Simulation summary

Q: What does r2SCAN meta-GGA give for 4H-SiC (P63mc) doped with 7.6×10²⁰ cm⁻³ Te (1.56% of the Si sublattice) (periodic array of neutral dopants, site beside 4 C (hexagonal), at the undoped r2SCAN lattice, site symmetry 3m, no spin-orbit coupling) (remark: not checked against measurements; another form is close in energy, and other methods may prefer it)?
A: The calculated average energy of the dopant-induced band in the gap above E_v is 1.85 eV, the calculated offset from the valence band maximum to the bottom of the in-gap dopant band is 1.57 eV, the calculated maximum energy of the in-gap impurity band (IB), referenced to E_v is 1.94 eV, the fractional occupancy f of the in-gap impurity band is 100 %, the Te site-projected character of the impurity band (IB) within the bandgap is 33 % and the weight on the first coordination shell of Te of the impurity band (IB) within the bandgap is 33 %.

Task: estimate the LAK on r2SCAN geometries result for GaAs (F-43m) with O on 1.56% of the As sites (3.4×10²⁰ cm⁻³) (periodic array of neutral dopants, at the undoped r2SCAN lattice, no spin-orbit coupling) (remark: not checked against measurements).
Answer: calculated average energy of the dopant-induced band in the gap above E_v 1.02 eV, calculated offset from the valence band maximum to the bottom of the in-gap dopant band 0.47 eV, calculated maximum energy of the in-gap impurity band (IB), referenced to E_v 1.16 eV, fractional occupancy f of the in-gap impurity band 50 %, O site-projected character of the impurity band (IB) within the bandgap 7 % and weight on the first coordination shell of O of the impurity band (IB) within the bandgap 36 %

Task: estimate the LAK on r2SCAN geometries result for P-doped 4H-SiC (P6₃mc, 3.0×10²¹ cm⁻³, 6.25% of C sites substituted) (periodic array of neutral dopants, site beside 4 Si (hexagonal), at the undoped r2SCAN lattice, site symmetry 3m, no spin-orbit coupling) (remark: not checked against measurements; another form is close in energy, and other methods may prefer it; its carriers are neither clearly free nor bound).
Answer: calculated average energy of the dopant-induced band in the gap above E_v 2.20 eV, calculated offset from the valence band maximum to the bottom of the in-gap dopant band 1.12 eV, calculated maximum energy of the in-gap impurity band (IB), referenced to E_v 2.78 eV, fractional occupancy f of the in-gap impurity band 50 %, P site-projected character of the impurity band (IB) within the bandgap 9 % and weight on the first coordination shell of P of the impurity band (IB) within the bandgap 33 %

Q: What does r2SCAN meta-GGA give for the β polymorph of Ga2O3 (C2/m) with 9.5×10²⁰ antimony atoms per cm³ in place of 2.5% of its gallium atoms (periodic array of neutral dopants, site beside 6 O, at the undoped r2SCAN lattice, site symmetry m, no spin-orbit coupling) (remark: not checked against measurements)?
A: The calculated average energy of the dopant-induced band in the gap above E_v is 2.26 eV, the calculated offset from the valence band maximum to the bottom of the in-gap dopant band is 2.06 eV, the calculated maximum energy of the in-gap impurity band (IB), referenced to E_v is 2.31 eV, the fractional occupancy f of the in-gap impurity band is 100 %, the Sb site-projected character of the impurity band (IB) within the bandgap is 34 % and the weight on the first coordination shell of Sb of the impurity band (IB) within the bandgap is 51 %.

Task: estimate the HSE06 on r2SCAN geometries result for the P63mc phase of GaN incorporating 2.7×10²¹ Te atoms per cm³ in place of 6.25% of its N atoms (periodic array of neutral dopants, at the undoped r2SCAN lattice, no spin-orbit coupling) (remark: not checked against measurements; its carriers are neither clearly free nor bound; the valence band edge is ill-defined).
Answer: calculated average energy of the dopant-induced band in the gap above E_v 0.70 eV, calculated offset from the valence band maximum to the bottom of the in-gap dopant band -0.08 eV, calculated maximum energy of the in-gap impurity band (IB), referenced to E_v 1.27 eV, fractional occupancy f of the in-gap impurity band 100 %, Te site-projected character of the impurity band (IB) within the bandgap 41 % and weight on the first coordination shell of Te of the impurity band (IB) within the bandgap 15 %

Q: What does LAK on r2SCAN geometries give for ZnO (P63mc) with Sb on 2.78% of the Zn sites (1.2×10²¹ cm⁻³) (periodic array of neutral dopants, at the undoped r2SCAN lattice, site symmetry 3m, no spin-orbit coupling) (remark: not checked against measurements; another form is close in energy, and other methods may prefer it)?
A: The calculated average energy of the dopant-induced band in the gap above E_v is 0.35 eV, the calculated offset from the valence band maximum to the bottom of the in-gap dopant band is 0.16 eV, the calculated maximum energy of the in-gap impurity band (IB), referenced to E_v is 0.40 eV, the fractional occupancy f of the in-gap impurity band is 100 %, the Sb site-projected character of the impurity band (IB) within the bandgap is 20 % and the weight on the first coordination shell of Sb of the impurity band (IB) within the bandgap is 50 %.

Q: What does HSE06 on r2SCAN geometries give for Te-doped 4H-SiC (P6₃mc, 1.3×10²¹ cm⁻³, 2.78% of Si sites substituted) (periodic array of neutral dopants, site beside 4 C (quasi-cubic), at the undoped r2SCAN lattice, site symmetry m, no spin-orbit coupling) (remark: not checked against measurements; another form is close in energy, and other methods may prefer it)?
A: The calculated average energy of the dopant-induced band in the gap above E_v is 2.08 eV, the calculated offset from the valence band maximum to the bottom of the in-gap dopant band is 1.92 eV, the calculated maximum energy of the in-gap impurity band (IB), referenced to E_v is 2.21 eV, the fractional occupancy f of the in-gap impurity band is 100 %, the Te site-projected character of the impurity band (IB) within the bandgap is 33 % and the weight on the first coordination shell of Te of the impurity band (IB) within the bandgap is 33 %.

Q: What does LAK on r2SCAN geometries give for β-Ga2O3 (C2/m) with S on 2.78% of the O sites (1.6×10²¹ cm⁻³) (periodic array of neutral dopants, site beside 3 Ga (1 of them tetrahedral), at the undoped r2SCAN lattice, no spin-orbit coupling) (remark: not checked against measurements; the valence band edge is ill-defined)?
A: The calculated average energy of the dopant-induced band in the gap above E_v is 0.29 eV, the calculated offset from the valence band maximum to the bottom of the in-gap dopant band is 0.12 eV, the calculated maximum energy of the in-gap impurity band (IB), referenced to E_v is 0.43 eV, the fractional occupancy f of the in-gap impurity band is 100 %, the S site-projected character of the impurity band (IB) within the bandgap is 30 % and the weight on the first coordination shell of S of the impurity band (IB) within the bandgap is 6 %.

Q: What does r2SCAN meta-GGA give for GaN (P63mc) with Te on 2.78% of the N sites (1.2×10²¹ cm⁻³) (periodic array of neutral dopants, at the undoped r2SCAN lattice, no spin-orbit coupling) (remark: not checked against measurements; the valence band edge is ill-defined)?
A: The calculated average energy of the dopant-induced band in the gap above E_v is 0.08 eV, the calculated offset from the valence band maximum to the bottom of the in-gap dopant band is -0.05 eV, the calculated maximum energy of the in-gap impurity band (IB), referenced to E_v is 0.28 eV, the fractional occupancy f of the in-gap impurity band is 100 %, the Te site-projected character of the impurity band (IB) within the bandgap is 25 % and the weight on the first coordination shell of Te of the impurity band (IB) within the bandgap is 9 %.

Task: estimate the LAK on r2SCAN geometries result for InGaZnO4 (R3m) with Sb on 11.1% of the In sites (1.4×10²¹ cm⁻³) (crystal with Ga and Zn in separate layers, periodic array of neutral dopants, at the undoped r2SCAN lattice, no spin-orbit coupling) (remark: not checked against measurements).
Answer: calculated average energy of the dopant-induced band in the gap above E_v 1.63 eV, calculated offset from the valence band maximum to the bottom of the in-gap dopant band 1.18 eV, calculated maximum energy of the in-gap impurity band (IB), referenced to E_v 1.73 eV, fractional occupancy f of the in-gap impurity band 100 %, Sb site-projected character of the impurity band (IB) within the bandgap 32 % and weight on the first coordination shell of Sb of the impurity band (IB) within the bandgap 51 %

Q: What does HSE06 on r2SCAN geometries give for 3C-SiC (space group F-43m) with 1.56% of the C atoms replaced by Bi (7.6×10²⁰ cm⁻³) (periodic array of neutral dopants, at the undoped r2SCAN lattice, no spin-orbit coupling) (remark: not checked against measurements; the valence band edge is ill-defined)?
A: The calculated average energy of the dopant-induced band in the gap above E_v is 0.46 eV, the calculated offset from the valence band maximum to the bottom of the in-gap dopant band is 0.38 eV, the calculated maximum energy of the in-gap impurity band (IB), referenced to E_v is 0.59 eV, the fractional occupancy f of the in-gap impurity band is 100 %, the Bi site-projected character of the impurity band (IB) within the bandgap is 27 % and the weight on the first coordination shell of Bi of the impurity band (IB) within the bandgap is 14 %.

Task: estimate the r2SCAN meta-GGA result for InGaZnO4 (R3m) containing 3.1×10²¹ cm⁻³ of Sn_Zn defects (25% of Zn sites) (crystal with Ga and Zn in separate layers, periodic array of neutral dopants, at the undoped r2SCAN lattice, no spin-orbit coupling) (remark: not checked against measurements).
Answer: calculated average energy of the dopant-induced band in the gap above E_v 2.66 eV, calculated offset from the valence band maximum to the bottom of the in-gap dopant band 1.42 eV, calculated maximum energy of the in-gap impurity band (IB), referenced to E_v 3.02 eV, fractional occupancy f of the in-gap impurity band 100 %, Sn site-projected character of the impurity band (IB) within the bandgap 27 % and weight on the first coordination shell of Sn of the impurity band (IB) within the bandgap 44 %

Task: estimate the HSE06 on r2SCAN geometries result for heavily gallium-doped 3C-SiC (F-43m, doping concentration 3.0×10²¹ cm⁻³, 6.25% C-site substitution) (periodic array of neutral dopants, at the undoped r2SCAN lattice, no spin-orbit coupling) (remark: not checked against measurements; its carriers are neither clearly free nor bound; the valence band edge is ill-defined).
Answer: calculated average energy of the dopant-induced band in the gap above E_v 1.03 eV, calculated offset from the valence band maximum to the bottom of the in-gap dopant band 0.59 eV, calculated maximum energy of the in-gap impurity band (IB), referenced to E_v 1.55 eV, fractional occupancy f of the in-gap impurity band 84 %, Ga site-projected character of the impurity band (IB) within the bandgap 31 % and weight on the first coordination shell of Ga of the impurity band (IB) within the bandgap 26 %

Q: What does LAK on r2SCAN geometries give for 3C-SiC (F-43m) with Bi on 3.7% of the C sites (1.8×10²¹ cm⁻³) (periodic array of neutral dopants, at the undoped r2SCAN lattice, no spin-orbit coupling) (remark: not checked against measurements; the valence band edge is ill-defined)?
A: The calculated average energy of the dopant-induced band in the gap above E_v is 0.68 eV, the calculated offset from the valence band maximum to the bottom of the in-gap dopant band is 0.27 eV, the calculated maximum energy of the in-gap impurity band (IB), referenced to E_v is 1.07 eV, the fractional occupancy f of the in-gap impurity band is 100 %, the Bi site-projected character of the impurity band (IB) within the bandgap is 31 % and the weight on the first coordination shell of Bi of the impurity band (IB) within the bandgap is 16 %.

Task: estimate the TASK on r2SCAN geometries result for Ge (Fd-3m) with N on 1.56% of the Ge sites (6.8×10²⁰ cm⁻³) (periodic array of neutral dopants, at the undoped r2SCAN lattice, no spin-orbit coupling, conduction band edge taken at L) (remark: not checked against measurements).
Answer: calculated average energy of the dopant-induced band in the gap above E_v 0.43 eV, calculated offset from the valence band maximum to the bottom of the in-gap dopant band -0.03 eV, calculated maximum energy of the in-gap impurity band (IB), referenced to E_v 0.62 eV, fractional occupancy f of the in-gap impurity band 50 %, N site-projected character of the impurity band (IB) within the bandgap 11 % and weight on the first coordination shell of N of the impurity band (IB) within the bandgap 29 %

Q: What does r2SCAN meta-GGA give for GaAs (F-43m) with C on 3.7% of the Ga sites (8.1×10²⁰ cm⁻³) (periodic array of neutral dopants, at the undoped r2SCAN lattice, no spin-orbit coupling) (remark: not checked against measurements)?
A: The calculated average energy of the dopant-induced band in the gap above E_v is 0.82 eV, the calculated offset from the valence band maximum to the bottom of the in-gap dopant band is 0.00 eV, the calculated maximum energy of the in-gap impurity band (IB), referenced to E_v is 1.24 eV, the fractional occupancy f of the in-gap impurity band is 50 %, the C site-projected character of the impurity band (IB) within the bandgap is 19 % and the weight on the first coordination shell of C of the impurity band (IB) within the bandgap is 32 %.